DFT results

r2SCAN+U run on CoK2O4Pb in I-4, #82 finished: CBM effective mass = 0.36 mₑ
r²SCAN run on Li4RhTiO6 in C2 finished: CBM effective mass = 14.00 mₑ
r²SCAN run on Ag3Ca2O6Ru in C2/m, #12 finished: CBM effective mass = 2.30 mₑ
r²SCAN run on LiAuCm4O8 in Cmmm finished: CBM effective mass = 1.40 mₑ